Sc6GeS3 (space group P21/m) by r²SCAN => bulk modulus B 85 GPa
GeSi2Te6 (space group #15) by r2SCAN+rVV10 => bulk modulus B 21 GPa
LiSm2GaO (space group P4/mmm) by r2SCAN+rVV10 => bulk modulus B 83 GPa
SrAl2Ge2 (space group #164) by r²SCAN => bulk modulus B 61 GPa